Simulation summary

At the transition-state theory on r2SCAN+rVV10 level, tricarbonyl(trimethylenemethane)ruthenium adsorbed on a full inhibitor layer of dichlorodimethylsilane (bound by SiMe2Cl2 → SiC2H6Cl* + Cl*; 1.7 per nm²), less one molecule per cell, on TiN (100), bare (1.78 nm² cell) (remark: not checked against measurements; its electronic state is in doubt; with estimated vibrations) shows an Arrhenius E<sub>a</sub> for molecular desorption at 250 °C of 1.16 eV, a log10 of the pre-exponential for desorption of the adsorbed molecule without reaction, in s⁻¹, at 250 °C of 19.3, a log10(k<sub>des</sub>/s⁻¹) for molecular desorption at 150 °C of 5.5, a log10(k<sub>des</sub>/s⁻¹) for molecular desorption at 250 °C of 8.2 and a log10(k<sub>des</sub>/s⁻¹) for molecular desorption at 350 °C of 10.0.
According to transition-state theory on r2SCAN+rVV10, HfCl4 adsorbed on a full inhibitor layer of hexafluoroacetylacetone (enol) (bound by Hhfac + OH* → C5HO2F6* + H2O; 2.5 per nm²), less one molecule per cell, on amorphous HfO<sub>2</sub> with 6.7 OH per 100 Å² of surface (1.19 nm² cell) (remark: not checked against measurements; one patch of a glass that a learned potential made; the reference layer relaxed to a lower form; with estimated vibrations) has an Arrhenius E<sub>a</sub> for molecular desorption at 250 °C of 1.59 eV, a log10 of the pre-exponential for desorption of the adsorbed molecule without reaction, in s⁻¹, at 250 °C of 17.1, a log10(k<sub>des</sub>/s⁻¹) for molecular desorption at 150 °C of -1.8, a log10(k<sub>des</sub>/s⁻¹) for molecular desorption at 250 °C of 1.8 and a log10(k<sub>des</sub>/s⁻¹) for molecular desorption at 350 °C of 4.3.
According to transition-state theory on ωB97M-V//r2SCAN+rVV10, dicarbonyl(methylcyclopentadienyl)(nitrosyl)molybdenum adsorbed on a full inhibitor layer of bis(dimethylamino)dimethylsilane (bound by SiMe2(NMe2)2 + H* → SiC4H12N* + C2H7N; 2.1 per nm²), less one molecule per cell, on amorphous SiO<sub>2</sub> with 4.1 OH per 100 Å² of surface (1.45 nm² cell) (remark: not checked against measurements; one patch of a glass that a learned potential made; the reference layer relaxed to a lower form; the slab has a lower form; with estimated vibrations) has an Arrhenius E<sub>a</sub> for molecular desorption at 250 °C of 0.77 eV, a log10(k<sub>des</sub>/s⁻¹) for molecular desorption at 150 °C of 8.7, a log10(k<sub>des</sub>/s⁻¹) for molecular desorption at 250 °C of 10.5 and a log10(k<sub>des</sub>/s⁻¹) for molecular desorption at 350 °C of 11.7.
At the transition-state theory on r2SCAN+rVV10 level, (cyclopentadienyl)tris(dimethylamido)hafnium adsorbed on a full inhibitor layer of (dimethylamino)trimethylsilane (bound by SiMe3(NMe2) → SiC5H14N* + ½ H2; 1.9 per nm²) on clean Ru(0001) (1.57 nm² cell) (remark: not checked against measurements; with estimated vibrations) shows an Arrhenius E<sub>a</sub> for molecular desorption at 250 °C of 0.67 eV, a log10 of the pre-exponential for desorption of the adsorbed molecule without reaction, in s⁻¹, at 250 °C of 19.1, a log10(k<sub>des</sub>/s⁻¹) for molecular desorption at 150 °C of 11.1 and a log10(k<sub>des</sub>/s⁻¹) for molecular desorption at 250 °C of 12.7.
At the transition-state theory on HSE06-D3(BJ)//r2SCAN+rVV10 level, tricarbonyl(trimethylenemethane)ruthenium adsorbed on a full inhibitor layer of bis(dimethylamino)dimethylsilane (bound by SiMe2(NMe2)2 + H* → SiC4H12N* + C2H7N; 2.0 per nm²), less one molecule per cell, on a-MoO<sub>3</sub> surface (4.1 OH nm⁻²) representing the native oxide of molybdenum (1.46 nm² cell) (remark: not checked against measurements; one patch of a glass that a learned potential made; the reference layer relaxed to a lower form; with estimated vibrations) shows an Arrhenius E<sub>a</sub> for molecular desorption at 250 °C of 0.86 eV, a log10(k<sub>des</sub>/s⁻¹) for molecular desorption at 150 °C of 7.3, a log10(k<sub>des</sub>/s⁻¹) for molecular desorption at 250 °C of 9.3 and a log10(k<sub>des</sub>/s⁻¹) for molecular desorption at 350 °C of 10.6.
At the transition-state theory on optB88-vdW//r2SCAN+rVV10 level, H2O adsorbed on a full inhibitor layer of diethyl sulfide (bound by Et2S → C2H5S* + C2H5*; 2.7 per nm²) on clean W(110) (1.48 nm² cell) (remark: r2SCAN+rVV10 missed its lab check on layers' densities and losses; the reference surface relaxed to a lower form) shows an Arrhenius E<sub>a</sub> for molecular desorption at 250 °C of 0.24 eV, a log10(k<sub>des</sub>/s⁻¹) for molecular desorption at 150 °C of 12.3 and a log10(k<sub>des</sub>/s⁻¹) for molecular desorption at 250 °C of 12.9.
According to transition-state theory on optB88-vdW//r2SCAN+rVV10, HfCl4 adsorbed on a full inhibitor layer of (dimethylamino)trimethylsilane (bound by SiMe3(NMe2) → SiC5H14N* + ½ H2; 2.0 per nm²), less one molecule per cell, on bare (001) surface of tetragonal β-Mo<sub>2</sub>N-type W<sub>2</sub>N (1.46 nm² cell) (remark: not checked against measurements; its electronic state is in doubt; the slab has a lower form; with estimated vibrations) has an Arrhenius E<sub>a</sub> for molecular desorption at 250 °C of 3.07 eV, a log10(k<sub>des</sub>/s⁻¹) for molecular desorption at 150 °C of -18.0, a log10(k<sub>des</sub>/s⁻¹) for molecular desorption at 250 °C of -11.0 and a log10(k<sub>des</sub>/s⁻¹) for molecular desorption at 350 °C of -6.3.
At the transition-state theory on r2SCAN+rVV10 level, RuO4 adsorbed on a full inhibitor layer of 1-octanethiol (bound by OctSH → C8H17S* + ½ H2; 6.1 per nm²), less one molecule per cell, on clean Cu(111) (1.48 nm² cell) (remark: not checked against measurements; with estimated vibrations) shows an Arrhenius E<sub>a</sub> for molecular desorption at 250 °C of 3.17 eV, a log10 of the pre-exponential for desorption of the adsorbed molecule without reaction, in s⁻¹, at 250 °C of 17.0, a log10(k<sub>des</sub>/s⁻¹) for molecular desorption at 150 °C of -20.7, a log10(k<sub>des</sub>/s⁻¹) for molecular desorption at 250 °C of -13.5 and a log10(k<sub>des</sub>/s⁻¹) for molecular desorption at 350 °C of -8.6.